{"formula": "MgYAlGe2", "sg": "P3m1, #156", "xc": "MS-B86bl", "volume [Å³ per atom]": 22.0}
{"formula": "Ni2AgZn", "sg": "P4/mmm", "xc": "HSE06", "volume [Å³ per atom]": 12.9}